Computed values

Calculations on Mn5Au7 (space group C2/m, monoclinic) with DFT-r2SCAN yield a V/N of 16.7 Å³/atom.
Calculations on CrCoPt6 (space group P4mm, tetragonal) (+1% biaxial strain in the (001) plane) with PET-OMat-S (machine-learned potential) yield a V/N of 14.8 Å³/atom.
Calculations on SnGeSi4 (space group Cm, monoclinic) with PET-OMAD-S (machine-learned potential) yield a V/N of 22.5 Å³/atom.
Calculations on Sr2MgI6 (space group C2/m, monoclinic) with rev-vdW-DF2 yield a V/N of 41.7 Å³/atom.